Computed values

DFT (PBE) predicts that ordered Hf1.5Zr1.5N2 (#12) (+1.5% uniaxial strain parallel to [001]) has a volume of 14.4 Å³/atom.
DFT (PBE) predicts that Ti3Al5 (Pmmm) (-1.5% biaxial strain in the (001) plane) has a volume of 15.7 Å³/atom.